DFT results

trigonal AlGaAs2 in P3m1, no. 156, carriers: electrons, level: amset-hse06, length: 16, thickness: 5, oxide: 1, gates: 2, supply: 0.7, off: -8 by HSE06 hybrid DFT -> SS (nFET) 66 mV per decade, NMOS DIBL 40 mV/V, longitudinal electron mobility μ_n in the channel 2730 cm² V⁻¹ s⁻¹, polar optical phonon scattering rate of channel electrons 6.1 per ps
wurtzite GaAs in P63mc, carriers: electrons, level: amset-hse06, length: 16, thickness: 5, oxide: 1, gates: 2, supply: 0.7, off: -8 by HSE06 hybrid DFT -> SS (nFET) 67 mV per decade, NMOS DIBL 44 mV/V, longitudinal electron mobility μ_n in the channel 2920 cm² V⁻¹ s⁻¹, polar optical phonon scattering rate of channel electrons 5.5 per ps